| Formula | System | Method | Remark | Result |
|---|---|---|---|---|
| NH-decorated oxygen vacancy close to the a-SiO₂/a-InGaZnO₄ interface in model 2 | distance from interface 2 into the amorphous InGaZnO₄: 1.3 Å | HSE06 | one site in one model; the passivant doesn't stay bonded at the defect; includes a wider rearrangement of the stack; an unsure charge correction; its depth differs with its charge; this method missed its lab check | ε(+4/+2) − E_VBM, a-InGaZnO₄ 1.37 eV |
| V_O–N complex near the a-Al₂O₃/a-InGaZnO₄ interface | distance from interface 2 into the amorphous Al₂O₃: 0.4 Å | TASK | one site in one model; a metastable level in HSE06; the same calculation in HSE06 missed its lab check | ε(0/-1) − E_VBM, a-InGaZnO₄ 0.92 eV |